Compound; Space group; System; Theory; Remark; Formation energy [eV/atom]
MnMg3O4; Cmmm; -; r2SCAN+rVV10; -; -2.74
BiPbRb; P6_3mc; -; LDA; -; -0.31
HgPb2SSe2; Cmc2_1; -; SevenNet-l3i5 (machine-learned potential); -; -0.38
LiSbO2; P4/nmm; -; r2SCAN+D3(BJ); -; -1.66
Ga4NP2As; Pmm2; -; LDA; -; -0.32
FeLiNa2H6; Fm-3m; -; PBEsol; -; -0.21
In2BiTe; R-3m; -; HSE06; -; -0.15
Ag2SbGaTe4; C2; -; r2SCAN; -; -0.13
Zn2CdMgSe4; I-42m; -; BEEF-vdW; -; -0.82
WPbS2Se2; P-3m1; -; LDA; doubtful: it includes the strain energy of another functional's geometry; -0.13
LiCu4S4; P-3m1; -; r2SCAN; -; -0.50
Ge2SeTe; R3m; R3m-ordered, unlike-pair fraction 55%; rev-vdW-DF2; -; -0.12
SnPt2U2; P4/mbm; -; HSE06; doubtful: it includes the strain energy of another functional's geometry; -1.11
PdIrGe2Si2; R-3m; -; optB88-vdW; doubtful: it includes the strain energy of another functional's geometry; -0.12
Cd3Mg2Se3Te2; R3m; -; r2SCAN+D3(BJ); doubtful: it includes the strain energy of another functional's geometry; -0.88
CaTiRhP2; I-4m2; -; TM; doubtful: it includes the strain energy of another functional's geometry; -1.02